{"formula": "orthorhombic lead zirconium hafnium oxide (Pb2ZrHfO6)", "sg": "Amm2", "xc": "MACE-MPA-0 (machine-learned potential)", "enthalpy of formation [eV/atom]": -2.65}
{"formula": "orthorhombic Ta3CN2", "sg": "Ima2", "xc": "DFT-LDA", "remark": "doubtful: it includes the strain energy of another functional's geometry", "ΔE vs. Amm2 order [meV per atom]": -5.115}